Computed values

InAl7N8 in Cm, Si on N's site, an ordered alloy, on the 2a site with 4 Al neighbours at a mean 1.94 Å | r2SCAN with HSE06 band edges (remark: this method missed its lab check on levels) | zero-phonon line (ZPL) for hole capture at q = -1: 2.79 eV | lattice relaxation energy for hole capture by the -1 charge state: 0.64 eV | average phonon energy for hole capture in charge state -1: 70 meV | lower bound on the Huang–Rhys factor S for hole capture in charge state -1: 9.1 | classical barrier ΔEb for non-radiative hole capture in the -1 charge state: 1.80 eV | emission FWHM at room temperature for hole capture in charge state -1: 0.53 eV